r2SCAN+rVV10 predicts that a loellingite FeAs₂(010)/cubic GaAs(110) stack has an ideal work of separation of 0.817 J/m², a shortest interfacial contact distance of 2.43 Å and an interface dipole Δ of 0.496 eV.

r²SCAN predicts that Re on AlGaSb2(001) has an interface energy of 1.35 J/m².

r²SCAN predicts that Ca₆In₂O (Fm-3m, #225) has a mean atomic volume of 27.3 Å³ per atom.

r2SCAN+rVV10 predicts that Pnma TiSi(210) on Cmc21 Si2N2O(110) (remark: this method failed a lab check: work of separation) has an ideal work of separation of 2.05 J/m².

r2SCAN with HSE06 band edges gives Sn3Tc on amorphous ZrO2 (remark: a learned potential made the glass; doubtful) a p-type barrier height of 3.64 eV.

r2SCAN+rVV10 with HSE06 band edges predicts that the cubic RbCl(100)/cubic Ge(100) interface has a VBM of RbCl relative to Ge of -3.77 eV and a CBM of RbCl relative to Ge of 1.85 eV.

r2SCAN+rVV10 predicts that a body-centered cubic Ta(110)/face-centered cubic Al(110) stack has an ideal work of separation of 3.84 J/m², a shortest interfacial contact distance of 2.70 Å and a ΔΦ (Ta relative to Al) of 0.806 eV.

r2SCAN+rVV10 gives Pm-3m ZrRu(110) on Fm-3m Cu(100), fit 4 an ideal work of separation of 3.55 J/m², a shortest interfacial contact distance of 2.52 Å and a ΔΦ (ZrRu relative to Cu) of -0.304 eV.

r2SCAN+rVV10 gives PtSTe on WSeTe a binding energy between the layers of 15.9 meV/Å^2, a vertical distance between the layers of 3.95 Å and an interface dipole Δ of 0.0953 eV.

r2SCAN+rVV10 gives a cubic LiBr(100)/cubic GaAs(110) stack an ideal work of separation of 0.329 J/m², a shortest interfacial contact distance of 2.67 Å and an interface dipole Δ of -0.737 eV.

r²SCAN gives As₂AuPd₇ (I4/mmm, #139) a mean atomic volume of 16.2 Å³ per atom.

HSE06+SOC predicts that InₓGa₁₋ₓAs (x = 0.625)/InAs₁₋ₓPₓ (x = 0.5625), coherently strained to (001)-oriented In₀.₅Al₀.₅As has a CBM of InAs₀.₄₃₇₅P₀.₅₆₂₅ relative to In₀.₆₂₅Ga₀.₃₇₅As of 0.165 eV, a VBM of In₀.₆₂₅Ga₀.₃₇₅As relative to InAs₀.₄₃₇₅P₀.₅₆₂₅ of 0.191 eV, a calculated bandgap of In₀.₆₂₅Ga₀.₃₇₅As of 0.540 eV and a calculated bandgap of InAs₀.₄₃₇₅P₀.₅₆₂₅ of 0.895 eV.

r2SCAN+rVV10 gives a rhombohedral Al₄C₃(0001)/rhombohedral La₄Ti₃O₁₂(0001) stack an ideal work of separation of 1.30 J/m², a shortest interfacial contact distance of 2.07 Å and an interface dipole Δ of 1.43 eV.

r2SCAN+rVV10 predicts that a hexagonal YSi₂(11-20)/hexagonal TaSi₂(0001) stack has an ideal work of separation of 2.80 J/m², a shortest interfacial contact distance of 2.56 Å and a ΔΦ (YSi₂ relative to TaSi₂) of -0.442 eV.

r2SCAN+rVV10 gives a face-centered cubic Al(111)/cubic ZrB₁₂(110) stack, fit 4 an ideal work of separation of 2.52 J/m², a shortest interfacial contact distance of 2.15 Å and a ΔΦ (Al relative to ZrB₁₂) of -1.04 eV.

a dielectric-dependent hybrid+SOC gives KₓNa₁₋ₓTaO₃ (x = 0.5)/SrSnO₃, coherently strained to (001)-oriented LaScO₃ (remark: this method failed a lab check: barrier for electrons) a CBM of SrSnO₃ relative to K₀.₅Na₀.₅TaO₃ of -0.00517 eV.